Calculations on a pair of substitutional Si and P atoms on the Cu sublattice of copper in Fm3̄m (cell with 108 lattice sites, actual separation 2.89 Å, nominal site separation 2.53 Å, 4 mutual host neighbours) with RPBE on rescaled r2SCAN geometries (remark: the same calculation in r2SCAN missed its lab check on indium's pairs in Cu and Ag) yield a pair binding energy (positive when binding is favorable) of -0.117 eV.